First-principles data

- cubic BaSnO3 (space group Pm-3m): DFT (PBEsol) lattice constant a 4.128 Å, density 7.178 g/cm³, mean distance to the nearest neighbour 2.235 Å, shortest distance from Ba to its first shell of neighbours 2.919 Å, longest distance from Ba to its first shell of neighbours 2.919 Å [experiment: a = 4.1 Å (perovskite), density = 7.24 g/cm³]
- RuAl₂BaO₆ (space group P2₁/m, #11): DFT (PBEsol) formation energy -2.21 eV/atom
- ordered Sn₂.₂₅Ge₀.₇₅O₄ (space group C222, #21): PW91 hole mass (harmonic mean over directions) 1.319 m_e
- PbCo₃N (space group Pm3̄m, #221): DFT (PBEsol) lowest optical phonon at the zone centre (negative if imaginary) 127.2 cm⁻¹
- antiperovskite InY₃C, +2.4% biaxial strain in the (110) plane, other dimensions held: DFT (r2SCAN) (remark: without LO-TO splitting) highest zone-center phonon 339 cm-1
- NiMn₅O₈ (space group R3̄m, #166): MACE-MPA-0 (machine-learned potential) (remark: not the ground state) lowest optical phonon at the zone centre (negative if imaginary) -237.4 cm⁻¹
- MnFePd3Ni3 (space group P-4m2): TPSS magnetic moment 1.22 μB/atom
- Ag2Cu2Al (space group R3m), +3.6% uniaxial strain along [0001]: BLYP energy relative to the unstrained cell 6.077 meV/atom, uniaxial stress, positive in tension 3.160 GPa